First-principles data

With r2SCAN+U, we obtain for WYSrBaO₆ (P2) a volume magnetization μ0M of 0.080 T.
With r2SCAN+U, we obtain for TiMgCsF₆ (Imma) a volume magnetization μ0M of 0.082 T.
Calculations on Co5NiPt6 (Immm) with r²SCAN yield a volume magnetization μ0M of 0.99 T and a P(EF) of -59 %.
Calculations on V₅MgO₁₀ (P1) with r2SCAN+U yield a volume magnetization μ0M of 0.46 T.
With r²SCAN, we obtain for Ni7Pd3 (C2/m) a volume magnetization μ0M of 0.65 T and a P(EF) of -78 %.
With r²SCAN, we obtain for FeTeSe (P2/m) a volume magnetization μ0M of 0.019 T and a P(EF) of -2 %.
Calculations on MgMoF5 (P21/c) with r2SCAN+U yield a volume magnetization μ0M of 0.38 T.
Calculations on Fe₅LaP₃ (Cmcm) with r²SCAN yield a volume magnetization μ0M of 1.12 T and a P(EF) of -17 %.